Computed values

Calculations on the reaction NH2* + aniline → NHPh* + NH3 on amorphous Si₃N₄ film surface with NH₂ and NH site densities of 4.3 and 4.3 nm⁻², respectively (1.16 nm² supercell) with ωB97M-V//r²SCAN+rVV10 (remark: r2SCAN+rVV10 missed its lab check on barriers; its edge-sharing tetrahedra may be unusually reactive; one patch of a glass that a learned potential made; the slab has a lower form) yield a ΔE‡ relative to the separated reactants of 1.05 eV. With DFT (LDA), we obtain for cubic zinc-blende GaN with 4.17% of the cations substituted by Li and 8.33% by Zr (zero stress, one Ga₄₂Zr₄Li₂N₄₈ special quasirandom structure (SQS)) (remark: not checked against measurements) a ΔE relative to wurtzite of 46.2 meV per formula unit. Calculations on sulfur on the nitrogen site in wurtzite gallium nitride (space group P6₃mc, no. 186) (q = +1, defect density 1×10²⁰ cm⁻³, without phonon-carrier scattering, orientational average) with r²SCAN + T-matrix and Boltzmann transport (remark: this method missed its lab check on dopants that give free carriers; the defect's scattering is probably a little low) yield a k_L (T = 300 K, boundary scattering length 20 nm) of 17.5 W m-1 K-1, a k_L (T = 300 K, boundary scattering length 100 nm) of 41.8 W m-1 K-1 and a k_L (T = 300 K, boundary scattering length 1000 nm) of 90.2 W m-1 K-1. With DFT-r2SCAN, we obtain for an O atom (bonded to 2 Ga and 1 Zn; 2.87 Å from the defect) at interstitial H (charge +1; as a hydroxyl; nearest metals Ga at 2.5 Å, Zn at 2.6 Å, Zn at 2.6 Å, Zn at 2.7 Å and Zn at 2.7 Å) in amorphous In-Ga-Zn-O (In:Ga:Zn = 1:3:2) (remark: such values missed their lab check; a learned potential made the glass) a C_Q (e²qQ/h) of ¹⁷O of 4.76 MHz and a quadrupolar asymmetry parameter η_Q of 0.56.